According to r2SCAN meta-GGA, Ca1 Ga1 Rh2 Si1 (space group I4mm, tetragonal) has a bare Drude plasma energy of 4.53 eV, a lowest unscreened intraband plasma energy over electric-field directions of 4.03 eV, a first (lowest) plasmon energy of 14.26 eV, a LSPR quality factor −ε′/ε″ (λ = 633 nm) of 0.02, a total solar absorptance of an opaque surface of 45 % and a T_lum (film thickness 10 nm) of 28 %.
At the r2SCAN meta-GGA level, Li4WO5 (space group P-1) shows a stiffness coefficient c24 of -26.0 GPa, a stiffness coefficient c25 of 14.0 GPa, a stiffness coefficient c26 of 18.4 GPa, a stiffness coefficient c34 of 17.4 GPa, a stiffness coefficient c35 of -21.4 GPa and a stiffness coefficient c36 of 14.5 GPa.
At the r2SCAN meta-GGA level, Ta6VPd (space group I4/mmm) shows a calculated electronic band gap Eg with SOC included of 0.00 eV.
At the HSE06 hybrid DFT level, CuSc5Te8 (space group F-43m) shows a calculated band-gap energy of 1.2 eV.
At the r²SCAN+rVV10 shifted to the HSE06 gap level, As1 Br1 Ca1 Zn1 (space group R-3m, rhombohedral) shows a refractive index n (λ → ∞) of 2.56, an electronic part of the relative permittivity (εel) of 6.53, a n at 589 nm of 2.82, a birefringence in the long-wavelength limit of 0.133, an optical birefringence at 589 nm of 0.266 and an energy at which direct absorption first reaches 1 per micrometre of 2.44 eV.
At the r2SCAN meta-GGA level, Ca3 Ga3 Ni2 (space group Cmcm, orthorhombic) shows a mean Bader atomic volume of calcium of 14.8 Å3, a mean Bader atomic volume of nickel of 21.1 Å3 and a mean Bader atomic volume of gallium of 26.2 Å3.
According to r2SCAN meta-GGA, Co1 Hf1 Zr1 (space group Fmmm, orthorhombic) has a 5d-projected electron count per Hf site in the occupied bands of 3.1, a Hf 5d-band center vs. EF (occupied states) of -1.86 eV, a 4d-projected electron count per Zr site in the occupied bands of 3.1, a Zr 4d-band center vs. EF (occupied states) of -1.82 eV, a 3d-projected electron count per Co site in the occupied bands of 7.8 and a Co 3d-band center vs. EF (occupied states) of -2.15 eV.
According to r2SCAN meta-GGA, Ca1 Cs2 O12 P4 (space group I-4, tetragonal) has an energy above the convex hull of 34 meV/atom, a crystal binding energy relative to isolated atoms of 5.25 eV/atom and a ρ of 3.33 g cm⁻³.
According to r²SCAN+U+rVV10, Sr3LaBi4Cu2O12 (space group P1) has a 5d-projected electron count per La site in the occupied bands of 1.2, a La 5d-band center vs. EF (occupied states) of -4.71 eV, a 4f-projected electron count per La site in the occupied bands of 0.2, a La 4f-band center vs. EF (occupied states) of -3.78 eV, a 6s-projected electron count per Bi site in the occupied bands of 1.6 and a Bi 6s-band center vs. EF (occupied states) of -10.93 eV.
According to r²SCAN+rVV10, Br1 I2 Rb1 (space group Pnma, orthorhombic) has a NN I–I separation of 2.83 Å, an I–Br nearest-neighbor distance of 2.88 Å and a Rb–Br nearest-neighbor distance of 3.48 Å.
According to r2SCAN meta-GGA, Ca1 Cs2 O7 Ta2 (space group I4/mmm, tetragonal) has an average volume per atom of 16 Å³ per atom.
At the r2SCAN meta-GGA level, Cl2 O6 Sr1 (space group Fdd2, orthorhombic) shows a density of states effective mass for electrons of 3.6 mₑ, an effective conduction band density of states (300 K) of 1.7e+20 cm⁻³, a spacing of the two lowest CBs of 0.00 eV, a mh* of 8.4 mₑ, a mh* (DOS) of 11 mₑ and a Nv at 300 K of 9.5e+20 cm⁻³.
According to r²SCAN+rVV10, C20H30MnN16O4S2 (space group P-1) has a magnitude of CQ(S) of 34.8 MHz and a S NQR frequency ν_NQR (highest line) of 17.4 MHz.
According to r2SCAN meta-GGA, Co2 Fe1 Pd1 Se6 (space group R3, rhombohedral) has a mean Bader charge on cobalt atoms of 0.59 e, a mean Bader charge on iron atoms of 0.83 e, a mean Bader charge on palladium atoms of 0.27 e and a mean Bader charge on selenium atoms of -0.38 e.
At the r2SCAN meta-GGA level, Ca2 Ge3 Ir1 Ni4 (space group P-4m2, tetragonal) shows an E_f of -0.4 eV/atom.
According to r2SCAN meta-GGA, S8 Ta4 V1 (space group P63/mmc, hexagonal) has a 5d-projected electron count per Ta site in the occupied bands of 4.0, a 3d-projected electron count per V site in the occupied bands of 3.7, a V 3d-band center vs. EF (occupied states) of -2.13 eV, a 3p-projected electron count per S site in the occupied bands of 4.5 and a S 3p-band center vs. EF (occupied states) of -4.04 eV.
At the r²SCAN+rVV10 level, Ba2 Cd1 S5 U1 (space group Cmc21, orthorhombic) shows a uranium 5f band centre (filled states only, valence band top at zero) of -1.10 eV, a 3p-projected electron count per S site in the occupied bands of 5.0 and a sulfur 3p band centre (filled states only, valence band top at zero) of -2.83 eV.
At the r²SCAN+rVV10 level, K1 Pa1 Pd2 Sb2 (space group P-3m1, trigonal) shows an E_f of -0.7 eV/atom.
At the r2SCAN meta-GGA level, In2 Mg1 Rh1 (space group Cmcm, orthorhombic) shows a 4d-projected electron count per Rh site in the occupied bands of 8.6, a Rh 4d-band center vs. EF (occupied states) of -2.27 eV, a 5s-projected electron count per In site in the occupied bands of 1.2, an In 5s-band center vs. EF (occupied states) of -5.89 eV, a 5p-projected electron count per In site in the occupied bands of 2.3 and an In 5p-band center vs. EF (occupied states) of -3.27 eV.
At the r2SCAN meta-GGA level, Ag5 F2 S2 (space group C2/m, monoclinic) shows a real part of the dielectric function at 633 nm of 3.5 and an optical dielectric constant (imaginary part, 633 nm) of 1.7.
At the r2SCAN meta-GGA level, C1 Cs1 F1 O2 (space group P21/m, monoclinic) shows a calculated lowest direct bandgap of 5.77 eV.
At the r2SCAN meta-GGA level, Mg1 Zn1 Zr1 (space group I4mm, tetragonal) shows a C_abs/V of a small sphere in water (400–700 nm) of 14 μm²/μm³ and a C_abs/V of a small sphere in water (700–1350 nm) of 5.1 μm²/μm³.
According to r2SCAN meta-GGA, WPt9Cu2 (space group P4/mmm) has a W-5d N(EF) per eV per W atom of 1.06, a Pt-5d N(EF) per eV per Pt atom of 0.90 and a Cu-3d N(EF) per eV per Cu atom of 0.40.
According to r²SCAN+rVV10, the Mössbauer hyperfine parameters of 119Sn in Se3 Sn2 Sr1 (space group Pmc21, orthorhombic) has a ⟨δ⟩ relative to CaSnO3 or SnO2 of 3.48 mm/s.